First-principles data

| formula | symmetry | functional | result |
|---|---|---|---|
| Na3NiSc2O6 | C2/m | r2SCAN+U | electron effective mass m* 22.00 m_0 |
| monoclinic OsSbSe | P2_1/c, No. 14 | r2SCAN meta-GGA | Se 4p electron count per atom (filled states) 4.2; mean energy of the filled selenium 4p states measured from the valence band edge -4.47 eV |
| monoclinic Sc6Se5S | C2/m, No. 12 | r2SCAN meta-GGA | K_0 84 GPa |
| tetragonal ordered Na2Se0.5S0.5 | P4/mmm, No. 123 | r2SCAN meta-GGA | hole effective mass m_h* in the (001) plane 2.1 m_0; effective mass of holes in the c direction 5.1 m_0 |